BEEF-vdW predicts that CdZn3SeTe3 (R3m) (at 8 GPa) has a mean atomic volume of 26.3 Å3/atom.